Simulation summary

Formula; Space group; System; Method; Remark; Result
rhombohedral Ge1 Hf2 Ni2 Te5; R3̄m; -; r2SCAN+rVV10; the magnetic order is undecided; "maximum local magnetic moment 0.08 μB; volume magnetization μ0M 0.00 T; magnitude of the spin polarization at the Fermi level 2 %; min(E_non-FM) − EFM 0.0 meV per magnetic atom"
monoclinic O5 Ru1 V2; P2₁/c; -; HSE06; -; "maximum local magnetic moment 0.96 μB; volume magnetization μ0M 0.29 T; min(E_non-FM) − EFM 5 meV per magnetic atom"
rhombohedral Ba6 Ir1 Ni3 O18 Sc2; R3̄m; -; HSE06; -; "computed min. direct gap 1.95 eV; calculated density 6.66 g/cm3; E_compound − E_competing phases -4 meV atom⁻¹"
orthorhombic Al1 B1 O4 V1; Pnma; transition: Néel; HSE06 fit to orders; -; "T_N^MF (HSE06, energy mapping) 88 K; θCW (HSE06, fit to magnetic configurations) -106 K; width of the magnon spectrum from mapping HSE06 energies of magnetic orders onto a spin model 16 meV; HSE06 magnon velocity vm by the energy-mapping method 7.1 km/s"